| Formula | Space group | System | Functional | Result |
|---|---|---|---|---|
| tin monoxide | Pca2<sub>1</sub> | +3% strain along the [100] axis, no transverse cell relaxation | SCAN+rVV10 | mean electron effective mass 0.53 electron masses |
| Ba<sub>3</sub>HfTiMnO<sub>9</sub> | P3m1 | - | DFT-LDA | largest spin moment on one atom 2.591 μB |
| Sn<sub>2</sub>Se | P6<sub>3</sub>/mmc | - | r²SCAN | volume 26.5 Å³ per atom |
| Sr<sub>2</sub>Ni<sub>2</sub>SnSi<sub>3</sub> | Cm | under uniaxial strain of +1.5% in the [100] direction | r²SCAN | volume 19.9 Å³ per atom |